Calculated properties

With r2SCAN+rVV10, we obtain for Bi2Cu2ScO4S2 (I4/mmm) an interband ε_2 at 3 eV of 2.0 and an interband ε_2 at 5 eV of 6.1. With r²SCAN, we obtain for Ca6Ag5 (Immm) an interband ε_2 at 3 eV of 2.6 and an interband ε_2 at 5 eV of 2.5. With r²SCAN, we obtain for Zr4RhBi2 (I4/mcm) an interband ε_2 at 3 eV of 15 and an interband ε_2 at 5 eV of 14. With r²SCAN, we obtain for ZrNi2 (Cmcm) an interband ε_2 at 0.5 eV of 90, an interband ε_2 at 0.75 eV of 55, an interband ε_2 at 1 eV of 42, an interband ε_2 at 1.25 eV of 43, an interband ε_2 at 1.5 eV of 33 and an interband ε_2 at 2 eV of 23. With r²SCAN, we obtain for Pd9AuTe2 (P4/mmm) an interband ε_2 at 0.5 eV of 62, an interband ε_2 at 0.75 eV of 62, an interband ε_2 at 1 eV of 60, an interband ε_2 at 1.25 eV of 52, an interband ε_2 at 1.5 eV of 37 and an interband ε_2 at 2 eV of 26. With r²SCAN, we obtain for LaYS2 (R3m) an interband ε_2 at 3 eV of 3.0 and an interband ε_2 at 5 eV of 4.6. With r²SCAN, we obtain for PrMgGa (P-62m) an interband ε_2 at 3 eV of 12 and an interband ε_2 at 5 eV of 6.6. Calculations on Li2IrIn (F-43m) with r²SCAN yield an interband ε_2 at 0.5 eV of 18, an interband ε_2 at 0.75 eV of 32, an interband ε_2 at 1 eV of 45, an interband ε_2 at 1.25 eV of 27, an interband ε_2 at 1.5 eV of 20 and an interband ε_2 at 2 eV of 13. Calculations on Sc6NiSb2 (P-62m) with r²SCAN yield an interband ε_2 at 3 eV of 11 and an interband ε_2 at 5 eV of 7.8. Calculations on YRhGa3Ge (I4mm) with r²SCAN yield an interband ε_2 at 0.5 eV of 76, an interband ε_2 at 0.75 eV of 47, an interband ε_2 at 1 eV of 36, an interband ε_2 at 1.25 eV of 30, an interband ε_2 at 1.5 eV of 23 and an interband ε_2 at 2 eV of 21. Calculations on NbPtCu (P-6m2) with r²SCAN yield an interband ε_2 at 3 eV of 19 and an interband ε_2 at 5 eV of 9.1. Calculations on Y2Mg3Cu (R-3m) with r²SCAN yield an interband ε_2 at 0.5 eV of 117, an interband ε_2 at 0.75 eV of 68, an interband ε_2 at 1 eV of 45, an interband ε_2 at 1.25 eV of 26, an interband ε_2 at 1.5 eV of 15 and an interband ε_2 at 2 eV of 8.8. Calculations on TiCoIrIn (F-43m) with r²SCAN yield an interband ε_2 at 3 eV of 23 and an interband ε_2 at 5 eV of 9.6. With r²SCAN, we obtain for YScZn2 (P4/mmm) an interband ε_2 at 0.5 eV of 30, an interband ε_2 at 0.75 eV of 16, an interband ε_2 at 1 eV of 12, an interband ε_2 at 1.25 eV of 20, an interband ε_2 at 1.5 eV of 20 and an interband ε_2 at 2 eV of 17. With r²SCAN, we obtain for NiCuAl (Cmcm) an interband ε_2 at 0.5 eV of 34, an interband ε_2 at 0.75 eV of 42, an interband ε_2 at 1 eV of 33, an interband ε_2 at 1.25 eV of 23, an interband ε_2 at 1.5 eV of 16 and an interband ε_2 at 2 eV of 9.2. Calculations on La3Pd4Ge2Si2 (Immm) with r²SCAN yield an interband ε_2 at 0.5 eV of 72, an interband ε_2 at 0.75 eV of 45, an interband ε_2 at 1 eV of 27, an interband ε_2 at 1.25 eV of 19, an interband ε_2 at 1.5 eV of 15 and an interband ε_2 at 2 eV of 8.5.